Simulation summary

a mean-field microkinetic model on r2SCAN+rVV10//rev-vdW-DF2 (worse than guessing on published processes) run on HfN-on-HfN(100) thermal ALD (Hf/N-terminated starting surface, HfBr₄ pulse, then NH₃ pulse, then H₂ pulse), doses: 10 Pa for 2 s then 100 Pa for 10 s then 100 Pa for 10 s, with 5 s purges (remark: this model missed its lab check; the model lacks some of a nitride's states, so a lack of growth may be false; no growth of HfN; that may be false, as this functional puts deposition too far uphill) finished: net Hf growth per cycle at 400 °C = 0.00 atoms/nm², net N growth per cycle at 400 °C = 0.00 atoms/nm²
optB88-vdW//rev-vdW-DF2 run on adsorbed MoO₂I₂ on Mo(110) with preadsorbed CH₃ at 7.1 per nm², cell cross-section 1.12 nm^2 (remark: the same calculation in rev-vdW-DF2 missed its lab check on clean surfaces) finished: energy of adsorption (negative = exothermic) = -3.23 eV
r2SCAN+rVV10 run on isolated Ti(ads) on biaxially strained W(110) (ε = −3%, compressive) (remark: not checked against measurements) finished: hopping barrier along the easiest diffusion direction = 0.456 eV
ωB97M-V/SMD//B3LYP-D4 run on the aqueous cleavage of the Sc-N bond of Sc(OH)2(H2O)-NHSc(OH)2(H2O) (a cluster model of ScN) by H2O2 (keeping its O-O bond), 3 further explicit waters, etchant at 1 mol/L, a path on which the metal first binds the new group (remark: this method missed its lab check; includes the metal's uptake of water; the metal may hold too few waters; forms with a further bridge, which can be much lower, were left out) finished: reactant-complex free energy at 25 °C, referenced to the free reactants = -70.4 kJ mol⁻¹, free energy of TS1 (Sc–O formation with H transfer) relative to the isolated reactants at 25 °C = -39.3 kJ mol⁻¹, ΔG(separated reactants → intermediate) at 25 °C, with the bond still intact and a new ligand other than water on the metal = -90.3 kJ mol⁻¹, Gibbs free energy of TS2 (Sc–N bond cleavage with H transfer) relative to the separated reactants at 25 °C = -34.1 kJ mol⁻¹, Gibbs energy ΔG of the post-reactive complex relative to the reactants at infinite separation (25 °C) = -144.6 kJ mol⁻¹
r2SCAN+rVV10 run on parallel-plate capacitor of wurtzite-type Al₀.₆₇Sc₀.₃₃N(0001) with both Mo(110) plates grounded, 8 cation planes thick, ordered alloy with zigzag chains of the rarer cation, bcc Mo strained to fit the film, abrupt single-domain model, with 1/3 N added for each outermost cation at its top interface, polarized toward the top interface, planes counted from the interface that the polarization points away from (remark: not checked against measurements) finished: out-of-plane polar cation–anion displacement in cation layer 1 = 0.55 Å, out-of-plane polar cation–anion displacement in cation layer 2 = 0.52 Å, out-of-plane polar cation–anion displacement in cation layer 3 = 0.52 Å, out-of-plane polar cation–anion displacement in cation layer 4 = 0.52 Å, out-of-plane polar cation–anion displacement in cation layer 5 = 0.52 Å, out-of-plane polar cation–anion displacement in cation layer 6 = 0.52 Å
r2SCAN run on V_O defect in the interface region of Al₂SiO₅ on GaN(0001), interface 1: Ga-polar GaN (0001) vs. amorphous Al₂SiO₅, site 3.0 Å inside the Al₂SiO₅, bonded to 1 Al + 1 Si (remark: one site in one model; one charge is only metastable; includes a wider rearrangement of the stack; not converged with the cell's size; a lower structure may be missing; the same calculation in HSE06 missed its lab check) finished: energy of the +2/+1 transition level relative to the valence-band edge of GaN = 2.39 eV
rev-vdW-DF2 run on clean aluminum (111) surface, ordered monolayer of the thiol C6HF5S (R-SH → RS* + ½ H2, R = pentafluorophenyl), grafting density 2.9 molecules/nm², 1 per simulation cell finished: average number of molecule–surface bonds = 2 per molecule, average adsorbate–substrate bond length d(S–Al) = 2.48 Å
rev-vdW-DF2//r2SCAN+rVV10 run on initially bare GaN(10-10), after replacing 2.0 N per nm² by 3 F each, reaction N(surface) + 3 HF(g) → 3 F(surface) + NH3(g), 0.99 nm² cell (remark: not checked against measurements) finished: average reaction energy from zero to this coverage = -3.50 eV, coverage-averaged reaction energy, 1.0 nm⁻² → this coverage = -3.20 eV
DD-r2SCAN + one-dimensional multiphonon theory with HSE06 coupling run on β-gallium(III) oxide (C2/m), complex of a Ga vacancy defect and N replacing O, mean bond lengths 1.84 Å to the 4 O neighbours of the Ga site and 1.87 Å to the 3 Ga neighbours of the O site, net magnetization 1 μB at charge -1 and 0 μB at charge -2, metastable configuration of charge -1 (remark: one charge is never the lowest (negative U); such values missed their lab check badly, and real capture can be far faster) finished: direct nonradiative multiphonon electron capture cross section at room temperature, initial charge state -1 = 8.2e-18 cm²
RPBE on r2SCAN geometries run on initially bare Cu(110), then modified (added N: 11.2 per nm²), recoil ejection of N from the surface, kick along the outward normal to the N atom, which has 4 N-Cu bonds to the surface and is outermost, 0.72 nm² cell at 0 K (remark: the same calculation in r2SCAN missed its lab check on differences between elements' cohesive energies) finished: unrelaxed removal energy of neutral N (all atoms fixed) = 4.95 eV
HSE06 run on α-aluminum oxide (R-3c), complex of Hf replacing Al and C replacing Al, charge +1, spin 1/2, about C3 symmetry, nucleus: O with 1 C at 1.39 Å and 3 Al at 1.96 to 2.21 Å, 1.39 Å from the atom with the most spin, mean of 3 alike (remark: this charge is never the stable one) finished: Np↑ − Np↓ in the atom's PAW sphere = 0.038 electrons
RPBE//rev-vdW-DF2 run on C–SiI bond scission in cyclo[CH(SiI)CHCHCHCH]* giving (Cp)* + SiI* on Ni/Si-terminated NiSi(010) (lattice axes b < a < c) (remark: not checked against measurements) finished: reaction energy at infinite separation of the adsorbed species = -0.45 eV
r2SCAN+rVV10 on r2SCAN geometries run on initially bare monoclinic ZrO2(-111), then modified (O replaced by 2 Cl: 5.3 per nm²), recoil ejection of ZrCl3 from the surface, kick along the outward normal to the group ZrCl3 as a whole, which has 3 Zr-Cl bonds to the surface and whose Zr lies 1.59 Å below the highest atom, 1.33 nm² cell at 0 K (remark: not checked against measurements) finished: neutral ZrCl₃ removal energy at frozen geometry = 6.36 eV
r2SCAN+rVV10 run on 3C-SiC(001) (2×1), H-covered apart from the site, reaction SiHCl3(g) → SiHCl2* + Cl* (dissociative adsorption) at the two atoms of one dimer (bare Si and bare Si), periodic surface cell, 1.52 nm² (remark: this method missed its lab check on barriers) finished: activation energy from the adsorbed state = 0.03 eV, transition state energy with respect to the isolated reactants = -0.48 eV, activation energy for the back reaction = 2.46 eV, overall energy barrier (largest rise from any state to a later one) = 0.03 eV
CCSD(T)//ωB97M-V run on gas-phase reaction NiCl2 + H2 → NiHCl + HCl (remark: not checked against measurements; the saddle lies below the separated products; the program warned about an electronic state; a large T1 diagnostic; oxidative addition wasn't searched) finished: ΔH^‡ at 298 K for one step, referenced to isolated reactants = 119.0 kJ mol⁻¹
r2SCAN run on amorphous In-Zn mixed oxide with a molar In-to-Zn ratio of 1:1, O atom (bonded to 1 In and 3 Zn; 2.55 Å from the defect) at interstitial H (charge -1; as a hydroxyl; nearest metals In at 2.2 Å, Zn at 2.3 Å, Zn at 2.3 Å, Zn at 2.5 Å and Zn at 2.8 Å) (remark: such values missed their lab check; a learned potential made the glass; it may ionize in a larger cell; metals trap two of the electrons, and in HSE06 such forms are almost never as stable as charge +1) finished: ¹⁷O quadrupolar coupling constant C_Q = 2.16 MHz, ηQ = 0.71
HSE06 (partly with r2SCAN force constants) + T-matrix run on wurtzite ZnO (P63mc), Sb on Zn's site, charge +1 (remark: not checked against measurements; the defect's scattering is probably a little low; a charged defect's resonance can depend on the cell's size) finished: lowest resonance frequency in phonon scattering from the phase shifts, including broad resonances = 1.6 THz
rev-vdW-DF2 run on AlH adsorbed on Al/Cu-terminated θ-CuAl₂(101) finished: Bader net charge Q_ads = 0.36 e, work function change upon adsorption at one adsorbate per 1.41 nm² = 0.11 eV, upper end of the adsorbate's harmonic vibrational spectrum = 1796 cm-1
r2SCAN on r2SCAN+rVV10 geometries run on bare monoclinic HfO2(-111), C atom (in C2H6N; bonded to 3 H and N; one of 2 alike) of the adsorbed product of the step Zr(NMe2)4 → Zr(NMe2)3* + NMe2*, coverage 0.76 per nm² (remark: the product may have lower forms) finished: Q_Bader of C (ground state) = 0.35 e, Bader atomic charge q(C) in the core-hole final state, hole charge counted = -0.74 e, increase in the adsorbate's Bader electron population with the core hole (an overestimate of the charge transfer) = 0.20, spread of the C 1s initial-state shifts across like atoms (highest minus lowest) = 0.32 eV
PBEsol ΔSCF on r2SCAN+rVV10 geometries run on bare Si0.5Ge0.5(100), with buckled dimers (p(2×2)), C atom (in CH3; bonded to 3 H, and to Si of the surface) of reacted Pt(MeCp)Me3 (split into C8H13Pt (on Ge and Si) and CH3 (on Si)), coverage 0.82 per nm² (remark: its lab check passed, but had no case like this; one random arrangement of the alloy; other products may be lower) finished: C 1s core-level binding energy (CLBE, from the surface's pre-adsorption vacuum level, aligned to one measured peak) = 288.76 eV
HISS + one-dimensional multiphonon theory with HSE06 coupling run on germanium-I, complex of a substitutional Bi atom and a substitutional As atom, overall spin moment 0 μB when the defect charge is +2, 1 μB when it is +1 (remark: one charge is never the lowest (negative U); the pair isn't bound at some charges; other routes probably dominate; such values missed their lab check badly, and real capture can be far faster) finished: σp (direct multiphonon, 300 K, q = +1) = 4.5e-19 cm²
LAK on r2SCAN geometries run on InGaZnO₄ (amorphous, low density, 4.75 g/cm³), O atom (bonded to 1 In and 2 Ga; to 1 In, 2 Ga and 1 Zn without the defect; 3.12 Å from the defect) at an O vacancy (charge +2; the missing O was bonded to 1 In, 1 Ga and 2 Zn; nearest metals Zn at 1.9 Å, Ga at 2.2 Å, In at 2.6 Å, Zn at 2.7 Å and Zn at 3.0 Å) (remark: such values missed their lab check; a learned potential made the glass; includes a lasting rearrangement of the glass; the sign means little, as η is near 1) finished: ¹⁷O quadrupolar coupling constant C_Q = -3.58 MHz
r2SCAN run on amorphous In-Ga mixed oxide with a molar In-to-Ga ratio of 3:1, O atom (bonded to 3 In and 1 Ga; 3.56 Å from the defect) at an O vacancy (charge 0; the missing O was bonded to 3 In and 1 Ga; nearest metals Ga at 1.6 Å, In at 2.0 Å, In at 2.3 Å, In at 2.7 Å and Ga at 3.4 Å) (remark: not checked against measurements; a learned potential made the glass; it may ionize in a larger cell; with the core hole its sign may differ) finished: initial-state O 1s binding energy relative to the average for oxygen in the defect-free film = 0.66 eV, initial-state oxygen 1s core-electron binding energy minus that of the same atom without the defect = -0.07 eV
r2SCAN+rVV10 run on substrate-free (10-10) slab of 4 cation planes cut from hexagonal La₂O₃ (space group P-3m1), indexed with a = 3.9 Å, b = 3.9 Å, c = 6.1 Å, (2×1) slab, each surface with 2 adsorbed H₂O per 48 Å² (remark: the same calculation in HSE06 missed its lab check; sensitive to the arrangement of H; the k-mesh can miss a band edge) finished: ionisation energy I from bulk Ev at the face with higher E_vac = 5.58 eV, IP (bulk VBM, lower-vacuum-level side) = 5.36 eV
r2SCAN run on amorphous Ga-Zn oxide (Ga:Zn = 2:1), O atom (bonded to 3 Ga; 3.71 Å from the defect) at interstitial H (charge +1; as a hydroxyl; nearest metals Ga at 2.3 Å, Ga at 2.5 Å, Ga at 2.5 Å, Ga at 2.7 Å and Zn at 2.8 Å) (remark: not checked against measurements; a learned potential made the glass; includes a lasting rearrangement of the glass; without the cell's charged background, about 0.2 eV higher per unit of positive charge; with the core hole its sign may differ) finished: initial-state O 1s binding energy relative to the average for oxygen in the defect-free film = 0.01 eV, initial-state oxygen 1s core-electron binding energy minus that of the same atom without the defect = 0.23 eV
harmonic transition-state theory on r2SCAN+rVV10//rev-vdW-DF2 run on elementary step HCOOH* → HCOO* + H* on EtCp-covered Ir(111) (1.9 EtCp nm⁻²), cell cross-section 1.61 nm^2 (remark: the same calculation in rev-vdW-DF2 missed its lab check on clean surfaces' barriers; any barrier to entering the layer is left out) finished: log₁₀ of the reaction probability per gas-surface collision at 300 °C, without blocking by the layer = 0.0
ωB97X-D3(BJ) run on homogeneous gas-phase protolytic reaction between SnCl₂ and CH₃SH producing Sn(CH₃S)Cl and HCl finished: S(products) − S(reactants) at 298 K and 1 bar = -18.1 J/(mol K), zero-point energy difference (products minus reactants) = -3.3 kJ mol⁻¹
r2SCAN run on ZrSi2 (Cmcm), Os migration by the vacancy mechanism, on Zr's site, paired with a vacancy of Zr, axes c < a < b, rich limits set by the pure elements or spontaneous vacancies, ignoring other compounds (remark: this method missed its lab check; an upper bound; diffusion in real samples may be far faster) finished: Zr-rich activation energy for diffusion via equilibrium vacancies = 6.64 eV, Si-rich activation energy for diffusion via equilibrium vacancies = 5.05 eV
r2SCAN+rVV10 run on layered hexagonal phase of AlN containing magnesium at 37.5% and molybdenum at 12.5% of the cation sites, constrained to stay flat, fully relaxed Al₂₄Mg₁₈Mo₆N₄₈ supercell, one special quasi-random structure finished: V/N_cation = 21.57 Å3, c-to-a ratio = 1.258, total spin magnetic moment per cell, from a ferromagnetic starting configuration = -2 μ_B
r2SCAN run on amorphous multicomponent oxide with In, Ga and Zn cations in a mole ratio of 2:3:1, In atom (bonded to 5 O; 3.87 Å from the defect) at interstitial H (charge -1; as H on metal; nearest metals Zn at 1.6 Å, Ga at 1.7 Å, Ga at 3.2 Å, Ga at 3.5 Å and Zn at 3.6 Å) (remark: not checked against measurements; a learned potential made the glass; usually not the lowest form at this charge; without the cell's charged background, about 0.2 eV higher per unit of positive charge; with the core hole its sign may differ) finished: initial-state In 1s binding energy relative to the average for indium in the defect-free film = -0.24 eV, initial-state indium 1s core-electron binding energy minus that of the same atom without the defect = 0.06 eV
r2SCAN+rVV10 run on polar orthorhombic (Pca21) Hf0.25Zr0.75O2 with Ti on 6.25% of the cation sites, stress-free, one quasi-random Zr23Hf7Ti2O64 cell, uniform polarization reversal with oxygen crossing the cation planes, through Pbcm finished: volume per cation at the transition state = 32.60 Å3, calculated bandgap energy (at the transition state) = 3.56 eV
r2SCAN run on amorphous In-Zn mixed oxide with a molar In-to-Zn ratio of 1:5, Zn atom (bonded to 4 O; 2.93 Å from the defect) at interstitial H (charge +1; as a hydroxyl; nearest metals Zn at 2.2 Å, Zn at 2.4 Å, Zn at 2.6 Å, Zn at 2.7 Å and In at 2.8 Å) (remark: such values missed their lab check; a learned potential made the glass) finished: ⁶⁷Zn quadrupolar coupling constant C_Q = 20.5 MHz, ηQ = 0.51